r2SCAN gives YOsO4 (space group P21/c, no. 14) a largest site-resolved magnetic moment of 1.14 μ_B, a J_s of 0.00 T and an energy gain of the FM state over the most stable alternative spin configuration of -267 meV per magnetic atom.